First-principles data

Formula & Space group & Functional & Remark & net spin moment [μB/atom] \\
\hline
orthorhombic MoCoNi₂ & Pmmn & r²SCAN & - & 0.00 \\
orthorhombic CsZr₄Ga₂Sb₂ & Cmmm & r²SCAN & - & 0.00 \\
monoclinic HfNbO₃N & P2₁ & r²SCAN & - & 0.00 \\
orthorhombic Cs₂LaPd₅As₂ & Cmcm & r²SCAN & - & 0.00 \\
monoclinic Zn₂BeS₃ & Cc & r2SCAN+rVV10 & - & 0.00 \\
triclinic Cu₁₂Co₂Te₁₃ & P1 & r²SCAN & - & 0.00 \\
monoclinic LiTl₂In₃F₁₂ & C2 & r2SCAN+rVV10 & - & 0.00 \\
triclinic KBa₇V₄O₁₆TeI & P1 & r²SCAN & - & 0.00 \\
trigonal Bi₂Pt₂AuTe₄ & P3̄m1 & r2SCAN+D4 & - & 0.00 \\
trigonal Ni₅Cu₁₀C₂ & P3m1 & r²SCAN & the magnetic order is undecided & 0.18 \\
tetragonal Sr₂Nb₄O₇ & I4/mmm & r²SCAN & - & 0.00 \\
trigonal MnAuF₉ & P3̄ & r2SCAN+rVV10 & the magnetic order is undecided & 0.00 \\